Computed values

When Au3 Ba1 Pt1 [P6<sub>3</sub>/mmc, hexagonal] is calculated with r2SCAN, the zz component of the Pt electric-field-gradient tensor in its principal axis system is -9.82 ×10²¹ V/m² and the Pt-site field-gradient asymmetry parameter is 0.00.
When Au1 Fr1 Se2 [P4/mbm, tetragonal] is calculated with r2SCAN+rVV10, the zz component of the Au electric-field-gradient tensor in its principal axis system is 19.7 ×10²¹ V/m², the Au-site field-gradient asymmetry parameter is 0.53, the Au NQCC (absolute value) is 261 MHz and the position of the highest-frequency peak in the gold NQR spectrum is 136 MHz.
When Al2 Co2 Ir2 Mn1 Zr1 [P-4m2, tetragonal] is calculated with r2SCAN, the zz component of the Ir electric-field-gradient tensor in its principal axis system is -6.39 ×10²¹ V/m², the Ir-site field-gradient asymmetry parameter is 0.59, the Ir NQCC (absolute value) is 126 MHz and the position of the highest-frequency peak in the iridium NQR spectrum is 66.6 MHz.
We ran r2SCAN on Ge2 Ir1 La1 Ni1 [I-4m2, tetragonal] and found that its zz component of the Ir electric-field-gradient tensor in its principal axis system is -13.7 ×10²¹ V/m², its Ir-site field-gradient asymmetry parameter is 0.00, its Ir NQCC (absolute value) is 270 MHz and its position of the highest-frequency peak in the iridium NQR spectrum is 135 MHz.
When Pt1 Rh6 V1 [P4/mmm, tetragonal] is calculated with r2SCAN, the zz component of the Pt electric-field-gradient tensor in its principal axis system is 0.83 ×10²¹ V/m² and the Pt-site field-gradient asymmetry parameter is 0.00.
We ran r2SCAN on Co1 Pt2 W1 [I4/mmm, tetragonal] and found that its zz component of the Pt electric-field-gradient tensor in its principal axis system is -3.46 ×10²¹ V/m² and its Pt-site field-gradient asymmetry parameter is 0.43.
When Au6 Ba2 Cu1 Ge1 [R-3m, rhombohedral] is calculated with r2SCAN, the zz component of the Au electric-field-gradient tensor in its principal axis system is -27.2 ×10²¹ V/m², the Au-site field-gradient asymmetry parameter is 0.21, the Au NQCC (absolute value) is 360 MHz and the position of the highest-frequency peak in the gold NQR spectrum is 181 MHz.
When HfZrAu4 [P4/mmm] is calculated with r2SCAN, the zz component of the Hf electric-field-gradient tensor in its principal axis system is -3.28 ×10²¹ V/m², the Hf NQCC (absolute value) is 267 MHz, the position of the highest-frequency peak in the hafnium NQR spectrum is 57.2 MHz and the zz component of the Zr electric-field-gradient tensor in its principal axis system is -0.27 ×10²¹ V/m².
We ran r2SCAN on Ag3 Pt1 Sn4 Sr2 [P-4m2, tetragonal] and found that its zz component of the Pt electric-field-gradient tensor in its principal axis system is 2.79 ×10²¹ V/m² and its Pt-site field-gradient asymmetry parameter is 0.00.
When Au2 La13 [P-1, triclinic] is calculated with r2SCAN, the zz component of the Au electric-field-gradient tensor in its principal axis system is 7.83 ×10²¹ V/m², the Au-site field-gradient asymmetry parameter is 0.43, the Au NQCC (absolute value) is 104 MHz and the position of the highest-frequency peak in the gold NQR spectrum is 53.3 MHz.
When Ga2 Pt1 Sr2 [C2/m, monoclinic] is calculated with r2SCAN, the zz component of the Pt electric-field-gradient tensor in its principal axis system is 22.3 ×10²¹ V/m² and the Pt-site field-gradient asymmetry parameter is 0.77.
We ran r2SCAN on As1 Hg1 O3 [P-31m, trigonal] and found that its zz component of the Hg electric-field-gradient tensor in its principal axis system is -34.0 ×10²¹ V/m², its Hg-site field-gradient asymmetry parameter is 0.00, its Hg NQCC (absolute value) is 318 MHz and its position of the highest-frequency peak in the mercury NQR spectrum is 159 MHz.